Compound & Functional & Valence band offset ΔE$_{v}$ (positive if lower in SnO$_{2}$) [eV] & Conduction band offset ΔE$_{c}$ (positive if lower in SnO$_{2}$) [eV] \\
\hline
MnF$_{2}$(100)/SnO$_{2}$(100) interface, lattice match 2 & r2SCAN+rVV10 with HSE06 band edges & 1.10 & 3.06 \\